First-principles data

Crystal & System & Functional & Remark & Result \\
\hline
a-In-Ti-O (In:Ti = 5:1) containing an H_i defect & independent structural model 2 with 155 atoms & HISS & a learned potential made the glass; not checked against measurements & transition level below conduction band (+1/-1, between each charge's most stable site, counting only the hydride at -1) -0.68 eV; transition level below conduction band (+1/-1, between each charge's most stable site) -0.15 eV \\
substitutional N on the O site in amorphous Ga-Zn-O (Ga:Zn = 1:1) & on a fourfold-coordinated O site with Ga (1.85, 1.89 Å) and Zn (2.12, 2.25 Å) neighbors in the defect-free host & HSE06 (relaxed in HSE06) & a learned potential made the glass; not checked against measurements, and a related check on crystals missed; one site in one model & transition level below conduction band (+1/0) 1.84 eV; transition level below conduction band (0/-1) 1.30 eV; transition level above valence band (+1/-1) 1.29 eV; transition level above valence band (+1/0) 1.02 eV; transition level above valence band (0/-1) 1.56 eV \\
interstitial O in amorphous Ga-Zn oxide (Ga:Zn = 5:1) & at a site where it rests at charge 0 as a peroxide ion, with O bonded to Ga at 1.90 Å, Ga at 2.23 Å, Zn at 2.36 Å, and O bonded to Ga at 1.96 Å, Ga at 2.08 Å & HSE06 hybrid DFT & a learned potential made the glass; not checked against measurements, and a related check on crystals missed; a single hole may be bound too weakly; one site in one model; a lower form exists & transition level below conduction band (-1/-2) 2.18 eV; transition level above valence band (-1/-2) 1.45 eV \\
an interstitial O2 molecule in amorphous In-Ga-Zn oxide (In:Ga:Zn = 1:1:2) & at a site beside a void where it rests at charge 0 as a triplet O2 molecule, with O bonded to no metal, and O bonded to no metal & HISS & a learned potential made the glass; not checked against measurements, and a related check on crystals missed; one site in one model; includes a lasting rearrangement of the glass & transition level below conduction band (0/-2) 0.93 eV; transition level below conduction band (-1/-2) 1.02 eV \\